Simulation summary

When an F atom (in C4F6; bonded to C; F-C 1.37 Å; one of 3 alike) of reacted hexafluorobutadiene (turned into C5H3F6 (with CH3 from the slab, on Si)) on (101)-oriented α-cristobalite SiO2 with 4.9 × 10¹⁴ surface Si-CH3 groups/cm² (surface coverage 0.61 nm⁻²) is calculated with HSE06 ΔSCF on r2SCAN+rVV10 geometries (remark: its lab check passed, but had no case like this; other products may be lower), the fluorine 1s ionisation energy referred to the adsorbate-free surface's vacuum level after calibration against a single measured line is 692.05 eV.